Computed values

1. Au(100) slab, initially bare, with I surface coverage of 0.7 atoms per square nanometre, reaction HI(g) → I(surface) + 1/2 H2(g), 1.34 nm^2 surface supercell: RPBE//r2SCAN+rVV10 (remark: r2SCAN+rVV10 missed its lab check) average ΔE of reaction over the coverage range from zero to the present coverage -0.72 eV